DFT-HSE06 gives the Si_C defect near the polar-face SiO<sub>2</sub>/4H-SiC interface (SiC side of interface 1 between Si-face 4H-SiC(0001) and SiO<sub>2</sub>, depth 1.1 Å, site with bonds to 4 Si) (remark: one site in one model; this method missed its lab check) a vertical +1 → 0 trap level referenced to the VBM of 4H-SiC of 0.73 eV, an E<sub>relax</sub> after vertical transition (+1 → 0) of 0.57 eV, a vertical 0 → +1 trap level referenced to the VBM of 4H-SiC of -0.16 eV, an E<sub>relax</sub> after vertical transition (0 → +1) of 0.32 eV and an offset ΔQ of the potential energy minima in the configuration coordinate diagram, +1/0 of 1.9 amu^½ Å.